amorphous In-Ga-Zn oxide (In:Ga:Zn = 2:1:2), Zn atom (bonded to 4 O at 1.91 to 2.04 Å), defect-free, quenched sample 5 | r2SCAN with semicore states (remark: such values missed their lab check; a learned potential made the glass) | ⁶⁷Zn quadrupolar coupling constant C_Q 16.7 MHz
gaseous IrI2, name: iridium diiodide | binary-encounter-Bethe (BEB) theory on G0W0 levels//ωB97X-D3(BJ) (remark: not checked against measurements) | σ_max (total electron-impact ionization) 17.3 Å² | incident electron energy at maximum ionization cross section 57 eV
reaction of InFI2 with HI to form InI3 and HF in the gas phase | CCSD(T)//ωB97X-D3(BJ) | ΔHr(T = 298 K) -85.6 kJ mol⁻¹
transfer of an H atom from adsorbed Mo((CH3)3CN)2(N(CH3)2)2 to the Mo(321) surface, giving Mo(CH3C(CH2)(CH3)N)((CH3)3CN)(N(CH3)2)2* + H*, with 16.2 B atoms per nm² already adsorbed, slab cell with a surface area of 1.67 nm² | harmonic transition-state theory on RPBE//rev-vdW-DF2 (remark: the barrier may be far too high, as the path may not begin at the reactant's lowest pose; may be too fast, as any rise to the separated fragments isn't counted) | log10 of the reactive sticking coefficient at 300 °C -16.5